DFT results

At the r2SCAN level, La4InN in Cmcm shows a volume of 29.1 Å³ per atom.
According to r2SCAN, La6RhIr2N in R3 has a volume of 28.0 Å³ per atom.